With PBEsol, we obtain for cubic BaF2 [Fm-3m] (-1% biaxial strain in the (001) plane) an energy relative to the unstrained cell of 1.545 meV/atom and a mean in-plane stress, positive in tension of -0.999 GPa.
With PET-OMat-S (machine-learned potential), we obtain for GaAl₅N₆ [P3m1] (uniaxial ε_[0001] = -3%, ε⊥ = 0) an energy relative to the unstrained cell of 13.08 meV/atom and a uniaxial stress, positive in tension of -13.01 GPa.
Calculations on sodium zinc arsenate (NaZnAsO₄) [I-4] (uniaxial strain ε = -1% along [100]) with r2SCAN yield an energy relative to the unstrained cell of 0.148 meV/atom and a uniaxial stress, positive in tension of -0.330 GPa.
With GAM, we obtain for BaCaNi [P2₁/m] (uniaxial strain ε = +2% along [100]) an energy relative to the unstrained cell of 0.694 meV/atom and a uniaxial stress, positive in tension of 0.391 GPa.
Calculations on ScSnSbTe₄ [R3m] (uniaxial ε_[0001] = +2%, ε⊥ = 0) with optB88-vdW yield an energy relative to the unstrained cell of 1.882 meV/atom and a uniaxial stress, positive in tension of 0.904 GPa.
With optPBE-vdW, we obtain for Sn₃TeSe₅ [R3] (biaxially strained by +1.5% in the (0001) plane) an energy relative to the unstrained cell of 3.501 meV/atom and a mean in-plane stress, positive in tension of 1.275 GPa.
With LDA, we obtain for MgHg2ZnSe4 [R3m] (+1.6% uniaxial strain along [0001]) an energy relative to the unstrained cell of 1.292 meV/atom and a uniaxial stress, positive in tension of 1.037 GPa.
With r2SCAN+D3(BJ)-ATM+SOC, we obtain for monoclinic Ba₂BiSbO₆ (uniaxial strain ε = +2% along [100]) an energy relative to the unstrained cell of 3.201 meV/atom and a uniaxial stress, positive in tension of 3.250 GPa.
With r2SCAN, we obtain for RbIn2TlSe4 [P-6m2] (+2% biaxial strain in the (10-10) plane) an energy relative to the unstrained cell of 4.851 meV/atom and a mean in-plane stress, positive in tension of 1.355 GPa.
Calculations on Sb₄AlNAs₄ [I-4] (uniaxial ε_[110] = +1%, ε⊥ = 0) with PET-OMAD-S (machine-learned potential) yield an energy relative to the unstrained cell of 0.417 meV/atom and a uniaxial stress, positive in tension of 0.566 GPa.
With SCAN+rVV10, we obtain for Ga2AlBN4 [P-42m] (+0.75% shear strain between [100] and [001]) an energy relative to the unstrained cell of 0.364 meV/atom and a shear stress of 1.685 GPa.
With r2SCAN+rVV10, we obtain for ilmenite-type zinc metastannate (uniaxial strain ε = +1.2% along [0001]) an energy relative to the unstrained cell of 0.931 meV/atom and a uniaxial stress, positive in tension of 2.207 GPa.
With r2SCAN, we obtain for InAlB2N4 [Pm] (-1.5% uniaxial strain along [001]) an energy relative to the unstrained cell of 2.737 meV/atom and a uniaxial stress, positive in tension of -6.236 GPa.
With HSE06, we obtain for L12 Pd₃Sn [Pm-3m] (biaxially strained by +1.5% in the (111) plane) an energy relative to the unstrained cell of 6.716 meV/atom and a mean in-plane stress, positive in tension of 3.968 GPa.
Calculations on ordered Si₀.₅Ge₀.₅ [Pmma] (biaxially strained by +4.5% in the (010) plane) with PBEsol yield an energy relative to the unstrained cell of 45.39 meV/atom and a mean in-plane stress, positive in tension of 7.149 GPa.
With PBEsol, we obtain for KTaO3 [Pm-3m] (+0.5% uniaxial strain along [110]) an energy relative to the unstrained cell of 0.248 meV/atom and a uniaxial stress, positive in tension of 1.421 GPa.
With r2SCAN, we obtain for C54 RuAl₂ (biaxially strained by -2% in the (001) plane) an energy relative to the unstrained cell of 14.30 meV/atom and a mean in-plane stress, positive in tension of -8.730 GPa.
Calculations on half-Heusler YNiSb (biaxially strained by -1.2% in the (001) plane) with PET-MAD-S 1.6+D3(BJ) (machine-learned potential) yield an energy relative to the unstrained cell of 4.212 meV/atom and a mean in-plane stress, positive in tension of -2.822 GPa.
With PBEsol, we obtain for ZnAlAsS [R3m] (biaxially strained by +2% in the (10-10) plane) an energy relative to the unstrained cell of 7.117 meV/atom and a mean in-plane stress, positive in tension of 2.658 GPa.
Calculations on BeZnS₂ [P-4m2] (uniaxial strain ε = -1.5% along [001]) with optB88-vdW yield an energy relative to the unstrained cell of 1.068 meV/atom and a uniaxial stress, positive in tension of -1.251 GPa.
With PBEsol+D3(BJ), we obtain for AgAl₃As₂Te₂ [P-4m2] (biaxially strained by +0.8% in the (100) plane) an energy relative to the unstrained cell of 1.174 meV/atom and a mean in-plane stress, positive in tension of 0.929 GPa.
Calculations on Ba₂CdTeO₆ [R-3] (biaxially strained by +3.6% in the (0001) plane) with r2SCAN+D3(BJ)-ATM yield an energy relative to the unstrained cell of 24.30 meV/atom and a mean in-plane stress, positive in tension of 7.189 GPa.
Calculations on InAl2P3 [P3m1] (+1% biaxial strain in the (0001) plane) with r2SCAN yield an energy relative to the unstrained cell of 2.422 meV/atom and a mean in-plane stress, positive in tension of 1.745 GPa.
With PET-OMat-S (machine-learned potential), we obtain for ordered PbGe₀.₅Sn₀.₅ [P3m1] (-2.4% (0001) biaxial strain, out-of-plane dimension fixed) an energy relative to the unstrained cell of 10.81 meV/atom and a mean in-plane stress, positive in tension of -2.058 GPa.